isolated neutral Ca–Tc atom pair, lowest electronic state found, relative to the separate atoms by scalar-relativistic MP2 (remark: not checked against measurements; far from CCSD(T), as second order isn't enough) => interaction energy (1.4 Å apart) 16.52 eV, interaction energy (1.5 Å apart) 9.457 eV, interaction energy (1.6 Å apart) 5.269 eV
H/Si(110) at a coverage of one H on every top-layer Si atom, etch step (*Si)(*SiH)2SiH + HBr(g) → (*SiH)2SiHBr + *SiH (HBr breaking the Si-Si back bond), 1.25 nm² cell by r2SCAN+rVV10 (remark: not checked against measurements) => adsorption energy before reaction (negative if bound) -0.14 eV, reaction energy (from the separated reactants to the product) -0.44 eV
adsorbed AlCl₃ on amorphous Al₂O₃ at an OH coverage of 7.2 groups per nm², coverage 0.90 per nm², intact by RPBE-D3//r2SCAN+rVV10 (remark: not checked against measurements; one small patch, and a learned potential made the glass; counts from the monomer, though the vapour can be largely dimers; the surface is metastable, as it has a lower form; a bond of the surface opens) => adsorption energy (negative if bound) -2.32 eV
Si dopant on the Hf site at the 180° (100) domain wall in orthorhombic Pca2_1 Hf₀.₅Zr₀.₅O₂, with the tetragonal pattern reversed and the polar layers in register, cations ordered in planes that alternate along c, charge 0, defect at (0, 0, 0) of the non-polar parent's cell, one defect per 51 Å² of wall, wall moving with oxygen crossing the cation plane by LDA on r2SCAN+rVV10 geometries (remark: not checked against measurements) => barrier for the same area of wall without the defect 0.138 eV
adsorbate-free Mo (110) facet, Cl atom (bonded to 3 Mo of the surface) of reacted HfCp2Cl2 (split into C10H9ClHf (on Mo), H (on Mo) and Cl (on Mo)), coverage 0.89 per nm² by PBEsol ΔSCF on r2SCAN+rVV10 geometries (remark: not checked against measurements; other products may be lower) => core-level Cl 2p3/2 binding-energy shift (relative to Cl bonded to Hf in gaseous HfCp2Cl2, after adding the adsorbate-free surface's work function) -0.12 eV
gas-phase reaction Ir(thd)(CO)2 → Ir(CO)2 + thd, thd: 2,2,6,6-tetramethyl-3,5-heptanedionato by a collision-limit estimate on ωB97M-V//PBE0-D3(BJ) (remark: not checked against measurements; spin-orbit coupling is treated only roughly) => log10 of an upper bound on the high-pressure rate constant in s⁻¹ (200 °C) -26.0, log10 of an upper bound on the high-pressure rate constant in s⁻¹ (300 °C) -17.8, log10 of an upper bound on the high-pressure rate constant in s⁻¹ (400 °C) -12.0
wurtzite GaN doped with 20.8% Sc on the cation sites, stress-free, one quasi-random Ga38Sc10N48 cell, single domain by DFT-PBEsol (remark: not checked against measurements) => piezoelectric constant e33 1.28 C/m², piezoelectric constant e31 -0.49 C/m², piezoelectric constant e15 -0.28 C/m², piezoelectric constant e31,f of a clamped film -1.00 C/m²
the coincidence interface of Cu(111) with C-terminated 3C-SiC(-1-1-1), matched at 13:9 surface cells, rotated by 13.9°, SiC strained by -1.4% and -1.4% by DFT-r2SCAN (remark: not checked against measurements; an idealized interface) => work of cleaving inside the Cu, leaving its interfacial layer attached 3.39 J/m²
hexagonal GaN (P63mc) in which Ge substitutes for 2.08% of the N (dopant concentration 9.2×10²⁰ cm⁻³), periodic array of neutral dopants, at the undoped r2SCAN lattice, no spin-orbit coupling by LAK on r2SCAN geometries (remark: not checked against measurements; the valence band edge is ill-defined) => calculated mean energy of the majority-spin impurity band in the gap (above the valence band edge) 0.68 eV, calculated bottom of the majority-spin impurity band in the gap (above the valence band edge) 0.57 eV, calculated top of the majority-spin impurity band in the gap (above the valence band edge) 0.74 eV, filling of the majority-spin impurity band in the gap 100 %, share on Ge of the majority-spin impurity band in the gap 29 %, share on Ge's neighbors of the majority-spin impurity band in the gap 23 %
H_i defect in amorphous In-Ga-Zn oxide, cation ratio In:Ga:Zn = 2:1:1, 171-atom sample no. 8 by DD-PBE0 + transition-state theory with r2SCAN prefactors (remark: a learned potential made the glass; the activation energy is too high, to judge by measurements) => activation energy of the defect's diffusivity (charge +1, 100 to 400 °C) 1.60 eV, log10 of the diffusivity's Arrhenius prefactor in cm²/s (charge +1, 100 to 400 °C) -1.6
amorphous InGaZnO4, reaction Ga-O + H2 → Ga-H + H-O of one molecule with one Ga-O bond, at one 2.11 Å bond picked as typical, with the attacked Ga bonded to 5 O, and the leaving O to 1 Zn, 2 In and 1 Ga at angles of 98°, 110° and 139° to the bond by PBE0-D3(BJ) on r2SCAN+rVV10 geometries (remark: barely checked against measurements; a learned potential made the glass; other bonds change too; probably about 0.2 eV too low, to judge by coupled cluster on molecules; the search is unsure in glasses with a metal; reducing the cations instead may be far more favourable) => transition-state energy (relative to the free gas and the empty glass) 2.12 eV, activation barrier (from the molecule's lowest state beside the bond) 1.81 eV
a-InGaZnO (In:Ga:Zn = 3:2:1), Ga atom (neighbours O at 1.84, 1.84 and 1.86 Å; nearest metal In at 2.87 Å; 1.82 Å from the defect) with the most spin in its sphere at an O vacancy (charge +1; the missing O was bonded to 3 In and 1 Ga; nearest metals Ga at 1.8 Å, In at 2.3 Å, In at 2.6 Å, In at 2.7 Å and In at 3.7 Å) by HSE06 on r2SCAN geometries (remark: not checked against measurements; a learned potential made the glass; this method's Ga and In couplings were 30 to 70% too small in two measured radicals; the isotropic part lacks core polarization; this form is never the stable one in HSE06) => isotropic ⁶⁹Ga hyperfine coupling 1843 MHz, principal ⁶⁹Ga hyperfine value (smallest in size) 1781 MHz, principal ⁶⁹Ga hyperfine value (middle in size) 1782 MHz, principal ⁶⁹Ga hyperfine value (largest in size) 1966 MHz
molybdenite (MoS₂) in P6₃/mmc, hexagonal, defect pair of interstitial H and interstitial H, 2H polytype, at the measured lattice, charge 0, atom: S with 3 Mo at 2.38 to 2.40 Å, 2.2 Å from the defect by DFT-r2SCAN => Bader charge of S (ground state) -0.63 e, change in the Bader charge of S (from the perfect crystal) -0.01 e
AlH₂(CH₂CHCH₂)* → AlH(CH₂CHCH₂)* + H* on Al/Co-terminated CoAl(110) by r2SCAN+rVV10//rev-vdW-DF2 (remark: this method puts whole depositions too far uphill; the slab's lower magnetic state isn't used) => reaction energy (each species adsorbed separately) -0.37 eV
isolated Cu adatom on W(110) whose top layer contains Ag at a fraction of 1/4 by DFT-PBEsol (remark: not checked against measurements; the added element's arrangement is assumed) => hopping diffusion barrier in the easiest direction 0.689 eV, barrier for exchange with a surface atom 0.524 eV
gas-phase reaction CH3NCHC(CH2)OH → CH2CCHNCH2 + H2O by r2SCAN+rVV10//PBE0-D3(BJ) (remark: not checked against measurements) => reaction enthalpy at 298 K 162.4 kJ/mol